DFT results

When the (110) surface of NaCuC2 (P4/mmm) (13.1 Å film) is calculated with PBEsol+D3(BJ), the electron affinity is 3.99 eV.
When tetragonal BaPd$_{2}$Sn$_{2}$ (#129) is calculated with HSE, the calculated band gap is 0.00 eV.
We ran PET-OMat-S (machine-learned potential) on Al5P2Sb3 (Imm2) and found that its shear modulus (Hill average) is 34.00 GPa, its Young's modulus (Hill average) is 85.63 GPa, its highest zone-centre vibration of the computed cell is 410.2 cm⁻¹, its Poisson's ratio (Hill average) is 0.259, its Vickers hardness (empirical estimate) is 5.134 GPa and its longitudinal speed of sound in a polycrystal is 5.401 km/s.
As measured, ZnGeN2 (Pna21) has a band gap of 3.4 eV (vapor-liquid-solid grown, photoluminescence). We ran PBEsol0 on orthorhombic ZnGeN2 (Pna21) and found that its calculated band gap is 3.94 eV.
We ran HSE on a (110)-cut slab of Mg$_{2}$Sc$_{3}$Ni$_{2}$ (approximately 11 Å thick, indexed in the ordered unit cell, with Cd on the outermost Mg sites) and found that its net moment is 0.10 μB/atom.
We ran GGA-PBEsol on hexagonal EuHg$_{3}$ (#194) (remark: not the ground state) and found that its spin polarisation near the Fermi level is 50.22 %, its shear modulus (Hill average) is 12.64 GPa, its Young's modulus (Hill average) is 35.02 GPa, its elastic constant C11 is 62.03 GPa, its elastic constant C12 is 47.27 GPa and its elastic constant C13 is 38.65 GPa.
When B substituting for Si (site 1 of 7) in SnSi13 (Imm2) (1 in 26) is calculated with PET-OMat-S (machine-learned potential), the substitution energy is 0.60 eV.
When tetragonal Ni$_{4}$Cu$_{5}$ (#139) is calculated with GGA-PBEsol (remark: without LO-TO splitting), the top optical phonon is 267 cm-1.
We ran DFT-LDA on Pt at the Mo position in molybdic oxide-II (x_Pt = 25%) (remark: doubtful: the moment doesn't fit the electron count, so bands are partly filled on this k-mesh) and found that its net spin moment of the cell is 1.843 μB and its largest spin moment on one atom is 1.042 μB.
We ran r²SCAN on the (001) surface of TiIrGe (Pnma) (14.7 Å film) and found that its work function is 4.25 eV.
We ran HSE on monoclinic CrSeI (#11) and found that its hole mass (harmonic mean over directions) is 0.666 m_e and its largest spin moment on one atom is 3.198 μB.
We ran GGA-PBEsol on Mn substituting for Ge in GeSe2 (I-42d) (1 in 16) and found that its calculated gap between filled and empty levels is 0.000 eV.